crystal & system & method & remark & solute-induced increase in specific grain boundary resistance [fΩ m²] & areal resistance [fΩ m²] & mean electron reflection probability [%] & area-normalised Landauer conductance, G/A [×10¹⁵ S/m²] \\
\hline
Mn impurity at the hcp Ru (11-23)[1-100] symmetric tilt GB & on Ru sites, solute coverage 3.63 atoms/nm² & r2SCAN + Landauer transport & this method missed its lab check on pure metals' clean boundaries; what a magnetic solute adds depends strongly on the functional; may not be converged & -0.001 & 0.649 & 53.0 & 0.8174 \\
O at the Σ11 (113)[1-10] symmetric tilt grain boundary in fcc Ir & substituting for Ir, 2.72 solute atoms per nm² & r2SCAN + Landauer transport & this method missed its lab check on pure metals' clean boundaries & 0.181 & 0.468 & 48.8 & 1.043 \\